{"compound": "Zr4SbAsP2", "space_group": "P-6m2", "system": "(10-10) surface, ending in As (out of Zr2As) over 2 Zr (out of Zr2Sb) and 2 P", "method": "DFT (r2SCAN)", "E_vac − EF [eV]": 4.04}
{"compound": "C15 HfW₂(110) surface", "space_group": "No. 227", "system": "W-terminated, with HfW beneath and, on the other side, HfW-terminated, with W beneath", "method": "DFT (r2SCAN)", "averaged surface energy E_surf [J/m2]": 3.33, "azimuthally averaged mean surface stress (tensile > 0) [N/m]": 2.9}
{"compound": "La₂O₆PdZn", "space_group": "No. 14", "system": "Zn-on-La antisite", "method": "hybrid DFT (HSE06)", "(+1/0) donor level above the valence band [eV]": 0.04, "(+1/0) donor level below the conduction band [eV]": 2.89, "(0/-1) acceptor level above the valence band [eV]": 0.48, "(0/-1) acceptor level below the conduction band [eV]": 2.46}
{"compound": "MoTe2", "space_group": "P21/m", "system": "dilute Ca solute", "method": "r²SCAN+rVV10", "remark": "it replaces Mo", "solution enthalpy at the solid solubility limit [eV]": 2.72, "ΔV on adding the solute [Å³ per solute atom]": 13.2}
{"compound": "rock salt MgO", "space_group": "No. 225", "system": "interstitial Ge diffusion, q=+2", "method": "hybrid DFT (HSE06)", "migration barrier for 3D diffusion [eV]": 1.75}
{"compound": "rutile GeO₂", "system": "interstitial Cu diffusion, q=+2, unpaired electrons: 1", "method": "CCSD(T) embedded in RPA+", "remark": "this method missed its lab check", "migration energy along the [0 0 1] direction [eV]": 0.36}
{"compound": "Mn6Ga2C", "space_group": "P4/mmm", "system": "(101) surface, ending in half a plane of Mn over MnGa", "method": "DFT (r2SCAN)", "E_vac − EF [eV]": 3.88}
{"compound": "Ti6Ga2O", "space_group": "Fm-3m", "system": "(111) surface, ending in O over Ti3Ga, from the bulk band edges", "method": "DFT (r2SCAN)", "ionization potential (IP) [eV]": 4.60}
{"compound": "Ba3Ta5O15", "space_group": "P4/mbm", "system": "(110) surface, ending in half a plane of Ba over O", "method": "DFT (r2SCAN)", "E_vac − EF [eV]": 2.44}
{"compound": "As₄In₂MgSn(101) surface", "space_group": "No. 121", "system": "terminated by half a layer of Mg, with As beneath, from the bulk band edges", "method": "r²SCAN+rVV10", "electron affinity (EA) [eV]": 4.36}
{"compound": "Ti7TaN8", "space_group": "Fm-3m", "system": "(110) surface, ending in Ti4N4 over Ti3TaN4", "method": "DFT (r2SCAN)", "E_vac − EF [eV]": 3.06}
{"compound": "Li4UO5", "space_group": "I4/m", "system": "Nb on U's site", "method": "DD-RSH-CAM", "remark": "further charges may be stable", "(+1/-1) transition level above the valence band [eV]": 2.08, "(+1/-1) transition level below the conduction band [eV]": 3.73}
{"compound": "δ-NW", "space_group": "No. 187", "system": "dilute solid solution of cobalt", "method": "DFT (r2SCAN)", "remark": "it replaces W", "solution enthalpy at the solid solubility limit [eV]": -1.01, "ΔV on adding the solute [Å³ per solute atom]": -1.7, "solute magnetic moment [μB]": 1.7}
{"compound": "1T-SSeTi", "space_group": "No. 156", "method": "r²SCAN+rVV10", "average volume per atom [Å3/atom]": 20.7}
{"compound": "H₇LiMg₂Ru", "space_group": "No. 194", "system": "Ru interstitial, in equilibrium with the host's decomposition products", "method": "r²SCAN with HSE06 band edges", "formation energy with the Fermi level at midgap [eV]": 1.81}
{"compound": "ordered In₀.₈₇₅Ga₀.₁₂₅P", "space_group": "No. 216", "system": "Mg substituting for In, Wyckoff position 24g (0.0, 0.25, 0.25)", "method": "r²SCAN+rVV10 with HSE06 band edges", "(0/-1) acceptor level above the valence band [eV]": 0.05, "(0/-1) acceptor level below the conduction band [eV]": 1.36}
{"compound": "RhZnZr(010) surface", "space_group": "No. 63", "system": "terminated by 2 Zn, with Rh beneath and, on the other side, Rh-terminated, with Zr beneath", "method": "DFT (r2SCAN)", "averaged surface energy E_surf [J/m2]": 1.74, "azimuthally averaged mean surface stress (tensile > 0) [N/m]": 1.8}
{"compound": "FHHgO(100) surface", "space_group": "No. 19", "system": "H-terminated, with O, F and 2 Hg beneath, from the bulk band edges", "method": "hybrid DFT (HSE06)", "ionization potential (IP) [eV]": 7.66}
{"compound": "ZrPN3", "space_group": "C2/c", "system": "(22-1) surface, ending in 2 N over N, from the bulk band edges", "method": "DFT (r2SCAN)", "ionization potential (IP) [eV]": 6.44}
{"compound": "O₇P₂Zr", "space_group": "No. 58", "system": "vacancy on the O sublattice, Wyckoff site 8h, x = 0.2, y = 0.93, z = 0.27", "method": "r²SCAN with HSE06 band edges", "remark": "further charges may be stable; The perfect crystal gains by a distortion that a defect or a carrier set off in another calculation, so it is probably unstable at 0 K, and these numbers are for the undistorted form", "(-1/-2) double acceptor level above the valence band [eV]": 5.87, "(-1/-2) double acceptor level below the conduction band [eV]": 0.20}
{"compound": "Ag₂PdS(100) surface", "space_group": "No. 63", "system": "Ag-terminated, with PdS beneath", "method": "DFT (r2SCAN)", "surface formation energy [J/m2]": 0.85}
{"compound": "ZrTiO4", "space_group": "P2/c", "system": "Cl on O's site, site 4g at 0.24 0.08 0.59", "method": "r²SCAN with HSE06 band edges", "remark": "further charges may be stable", "emission linewidth at 300 K for hole capture by the 0 charge state [eV]": 0.59}
{"compound": "AgZn3GaS5", "space_group": "P1", "system": "Mg on Ga's site, site 1a at 0.01 0.19 0.6", "method": "r²SCAN with HSE06 band edges", "remark": "further charges may be stable", "(0/-1) acceptor level above the valence band [eV]": 0.38, "(0/-1) acceptor level below the conduction band [eV]": 2.47}
{"compound": "Cu2SiS3", "space_group": "Cmc21", "system": "S vacancy, site 8b at 0.16 0.18 0.38", "method": "r²SCAN with HSE06 band edges", "remark": "further charges may be stable", "(0/-1) acceptor level above the valence band [eV]": 1.64, "(0/-1) acceptor level below the conduction band [eV]": 0.75, "(-1/-2) double acceptor level above the valence band [eV]": 1.75, "(-1/-2) double acceptor level below the conduction band [eV]": 0.64}
{"compound": "ordered In₀.₂₅Al₀.₇₅As", "space_group": "No. 215", "system": "neutral vacancy on the In sublattice, In-rich regime", "method": "DFT (r2SCAN)", "E_f (unrelaxed) [eV]": 4.24, "change in net magnetic moment [μB]": 1}
{"compound": "As₂CaMn₂(101̄1) surface", "space_group": "No. 164", "system": "Mn-terminated, with As beneath", "method": "DFT (r2SCAN)", "magnetic moment within the atomic spheres of the uppermost Mn atoms [μB]": 4.07}
{"compound": "CsHO₅Si₂(001) surface", "space_group": "No. 62", "system": "terminated by half a layer of H, with Cs beneath, from the bulk band edges", "method": "DFT (r2SCAN)", "electron affinity (EA) [eV]": 0.32}
{"compound": "Ba₅O₆Sr", "space_group": "No. 12", "system": "O vacancy hopping, ion charge: -2, path: the easiest", "method": "HSE06 on a learned potential's paths", "barrier height for migration [eV]": 0.87}
{"compound": "monoclinic ZrO2", "space_group": "P21/c", "system": "Ag on Zr's site", "method": "DD-RSH-CAM", "(+1/0) donor level above the valence band [eV]": 0.68, "(+1/0) donor level below the conduction band [eV]": 5.60, "(0/-1) acceptor level above the valence band [eV]": 1.51, "(0/-1) acceptor level below the conduction band [eV]": 4.76, "(-1/-2) double acceptor level above the valence band [eV]": 2.31, "(-1/-2) double acceptor level below the conduction band [eV]": 3.96}
{"compound": "Mg₂Pt", "space_group": "No. 140", "system": "dilute solid solution of silicon", "method": "DFT (r2SCAN)", "remark": "it replaces Mg; with a chemical potential of -0.34 eV for the replaced atom", "solution energy E_sol (elemental solute reference) [eV]": 0.31}
{"compound": "BN", "space_group": "P63/mmc", "system": "As migration by the interstitial mechanism, hexagonal, charge +1, unpaired electrons: 2", "method": "DFT (r2SCAN)", "migration energy for two-dimensional diffusion in the (0 0 1) plane [eV]": 0.01}
{"compound": "FeB-type PtY(001) surface", "space_group": "No. 62", "system": "PtY-terminated, with PtY beneath", "method": "DFT (r2SCAN)", "surface formation energy [J/m2]": 1.30}